Crystal, Case, Method, Remark, Mean optical permittivity
"tetragonal (P42/nmc) phase of HfO2 doped with Sm on 6.25% of cation sites, with 1.56% of the O sites vacant for charge compensation", "stress-free, one quasi-random Hf30Sm2O63 cell", r2SCAN+rVV10, "not checked against measurements; the tetragonal cell is distorted, and is tetragonal only on average", 4.73
tetragonal (P42/nmc) HfO2 with Ce on 9.38% of the cation sites, "stress-free, one quasi-random Hf29Ce3O64 cell", DFT-PBEsol, not checked against measurements, 5.48
"tetragonal (P42/nmc) phase of Hf0.75Zr0.25O2 doped with Ga on 6.25% of cation sites, with 1.56% of the O sites vacant for charge compensation", "stress-free, one quasi-random Hf23Zr7Ga2O63 cell", DFT (LDA), "not checked against measurements; the tetragonal cell is distorted, and is tetragonal only on average; the cell is held, and may deform if free", 5.16
"Mg-doped m-ZrO2 (P21/c), 6.25 cat% Mg, with 3.12% compensating O vacancies", "stress-free, one quasi-random Zr30Mg2O62 cell", DFT (r2SCAN), not checked against measurements, 4.70
"La,W-codoped polar orthorhombic ZrO2 (Pca2₁) with 6.25% La and 3.12% W on the cation sites", "stress-free, one quasi-random Zr29La2WO64 cell", DFT (r2SCAN), not checked against measurements, 5.02
"tetragonal Y:HfO2 (space group P42/nmc) with 6.25% Y on the cation sublattice, 1.56% compensating vacancies on the O sublattice and sequential dopant filling of adjacent cation layers perpendicular to the polar phase's c axis", "stress-free, Hf30Y2O63 cell", DFT (LDA), "not checked against measurements; the cell is held, and may deform if free", 5.16
polar orthorhombic (Pca21) HfO2 with Mg on 6.25% of the cation sites and Ta on 12.5% of the cation sites, "stress-free, one quasi-random Hf26Ta4Mg2O64 cell", DFT-PBEsol, not checked against measurements, 5.20
"P21/c-phase Hf0.5Zr0.5O2 with 6.25% of cation sites La, 6.25% of cation sites Sc and 3.12% of O sites vacant to compensate charge", "stress-free, one quasi-random Hf14Zr14La2Sc2O62 cell", DFT (r2SCAN), not checked against measurements, 4.63
"Sc,Nb-codoped polar orthorhombic ZrO2 (Pca2₁) with 12.5% Sc and 12.5% Nb on the cation sites", "stress-free, one quasi-random Zr24Sc4Nb4O64 cell", hybrid DFT (HSE06), not checked against measurements, 4.78
tetragonal (P42/nmc) ZrO2 with Sr on 3.12% of the cation sites and compensating vacancies on 1.56% of the O sites, "clamped to the polar phase's (001) plane at -2% biaxial strain, in its own lowest orientation, one quasi-random Zr31SrO63 cell", DFT (r2SCAN), not checked against measurements, 5.01
"Y,F-codoped t-ZrO2 (P42/nmc) with 6.25% Y on the cation sublattice and 3.12% F on the anion sublattice", "stress-free, one quasi-random Zr30Y2O62F2 cell", r2SCAN+rVV10, not checked against measurements, 4.97
"tetragonal (P42/nmc) phase of Hf0.5Zr0.5O2 doped with Ca on 3.12% of cation sites, with 1.56% of the O sites vacant for charge compensation", "stress-free, one quasi-random Zr16Hf15CaO63 cell", r2SCAN+rVV10, not checked against measurements, 4.88